First-principles data

* indium, (001) film, about 12 Å thick, with Ag for the outermost In: DFT-LDA theoretical bandgap energy 0.00 eV
* orthorhombic Ta2Ag2S3Te3 (Amm2), Pb substituting for Ag, 1 in 6: DFT (r2SCAN) (remark: doubtful: it includes the strain energy of another functional's geometry) substitutional energy 0.51 eV